crystal; theory; remark; Em of the W–vacancy complex on Ru sites, ∥ [1-210] [eV]; Em of the W–vacancy complex on Ru sites, ∥ [10-1-1] [eV]
grain-boundary diffusion of W along the (10-12)[1-210] symmetric tilt boundary of hcp Ru; r2SCAN meta-GGA; this method missed its lab check; 2.28; 2.59